When ordered Ge0.5SiSn0.5C (P3m1) is calculated with PW91 (remark: doubtful: it includes the strain energy of another functional's geometry), the formation energy per atom is 0.42 eV per atom.